First-principles data

At the r2SCAN level, ordered W0.4Mo0.6C [No. 187] shows a cell volume per atom of 10 A^3/atom. At the r2SCAN level, Li2NaTaS4 [P-42m] (+4.5% biaxial strain in the (001) plane) shows a calculated energy band gap of 3.5 eV. At the MS2 level, V4SnB2Se [No. 187] (cell parameters taken from V4SnC2Se) shows a N(E) within ~0.2 eV of EF of 0.544 states/eV per atom. According to r2SCAN, tantalum nitride [No. 63] has an electron-phonon coupling parameter of 0.491 and a mean free path of electrons at room temperature of 8.767 nm. At the PBE0+SOC level, BiGaF6 [No. 148] (remark: without LO-TO splitting) shows a highest phonon wavenumber at q = 0 (without LO–TO splitting) of 602 cm⁻¹. According to GAM, Nb2AuC [No. 166] has a lowest optical-branch frequency at the BZ center (negative for an imaginary mode) of 75.85 cm⁻¹. At the r2SCAN level, ScAu2Cd [Fm-3m] shows an E_form of -0.7 eV/atom. At the rev-vdW-DF2 level, NbPt2Se4Te2 [No. 12] (remark: doubtful: it includes the strain energy of another functional's geometry) shows an E_form of -0.3 eV/atom. According to PBEsol, CsKS [No. 166] has a GH of 7.72 GPa, a Young's modulus (Voigt–Reuss–Hill average) of 20.10 GPa, a C11 of 25.92 GPa, a C12 of 11.60 GPa and a C13 of 13.05 GPa. At the r²SCANh level, CsRbCaCl4 [No. 107] shows a calculated minimum direct energy gap of 6.465 eV. According to MACE-MPA-0 (machine-learned potential), BaCaAg2Sn2 [No. 44] (ε_biax = -2.25% in the (100) plane, all other strains zero) has a lowest optical-branch frequency at the BZ center (negative for an imaginary mode) of 42.69 cm⁻¹. At the HSE06 level, lanthanum diselenide [No. 71] (ε_biax = +2.25% in the (010) plane, all other strains zero) shows a calculated minimum direct energy gap of 2.109 eV, an E_strained − E_unstrained of 9.090 meV atom⁻¹ and a mean in-plane stress σ∥ (positive = tensile) of 2.078 GPa. At the r2SCAN level, thortveitite-type indium germanate [No. 12] shows an In-site bond length averaged over the 6 nearest neighbours of 2.178 Å. According to r2SCAN, GaAl2P3 [No. 119] (+2% (001) biaxial strain) has an a-axis length of 3.943 Å, a lattice constant c of 16.07 Å, a calculated density of 2.879 g/cm^3, an average distance from each atom to its closest neighbor of 2.382 Å, a shortest Ga nearest-neighbour distance of 2.386 Å and a longest Ga–neighbour distance in the first coordination sphere of 2.386 Å. At the PBEsol level, CoTi [No. 123] (cell parameters taken from CoMn) shows a Γ-point frequency of the computational cell's topmost phonon branch of 390.4 cm⁻¹ and a largest atomic spin magnetic moment of 0.000 μB. According to PET-OMAD-S (machine-learned potential), diindium pentatelluride [No. 87] (-1.5% (001) biaxial strain) has an E_strained − E_unstrained of 2.399 meV atom⁻¹ and a mean in-plane stress σ∥ (positive = tensile) of -0.832 GPa. According to TASK, ordered Mg0.8Zn0.2O [No. 166] has an electron band mass of 0.49 m0. At the M06-SX level, Zr3Ir2RhAl3 [No. 189] shows a calculated energy band gap of 0.0 eV. According to HSE06, ordered NaBr0.75Cl0.25 [No. 38] has a calculated energy band gap of 5.3 eV. At the HSE06 level, Pb2NH [No. 164] shows an E_form of 0.7 eV/atom. At the evGW0@r²SCAN level, Hf2SnGeO8 [Cmmm] shows a calculated minimum direct energy gap of 4.108 eV. According to SevenNet-0 (machine-learned potential), Ba2NiAgN [No. 123] (remark: without LO-TO splitting) has a highest phonon wavenumber at q = 0 (without LO–TO splitting) of 719 cm⁻¹. At the PBEsol level, SrCdF4 [I41/a] shows a cell volume per atom of 15 A^3/atom. At the MS0 level, Pd8B3C [No. 89] shows a N(E) within ~0.4 eV of EF of 0.370 states/eV per atom. At the r2SCAN level, W2IrRh [No. 123] shows a cell volume per atom of 15 A^3/atom. At the r²SCAN+SOC level, Rb2ThAu2Se4 [C2/m] shows a calculated minimum direct energy gap of 1.215 eV. According to LDA, Zr2AgAl [No. 123] (uniaxially strained by +0.5% along [110]) has a calculated energy band gap of 0.0 eV. According to HSE06, AuCuZnAl [No. 216] has a compression modulus of 125 GPa. According to PBEsol, ordered Na0.5Rb0.5Au [No. 123] has a N(E) within ~0.2 eV of EF of 0.133 states/eV per atom, a GH of 10.34 GPa, a Young's modulus (Voigt–Reuss–Hill average) of 26.93 GPa, a C11 of 25.74 GPa, a C12 of 20.61 GPa and a C13 of 16.02 GPa. According to HSE06, In3AlP2As2 [No. 156] (uniaxially strained by -1.5% along [1-100]) has an avg. transverse strain εT of 0.395 %. According to r²SCAN+D3(BJ), YBr2Cl [No. 1] has a calculated density of 3.527 g/cm^3, an average distance from each atom to its closest neighbor of 2.718 Å, an a-axis length of 6.960 Å, a b of 7.024 Å, a lattice constant c of 7.470 Å and an Y-site bond length averaged over the 6 nearest neighbours of 2.745 Å. According to PBEsol, Li6SbAs [P4/mmm] (1 + 1 superlattice) has a compression modulus of 37 GPa.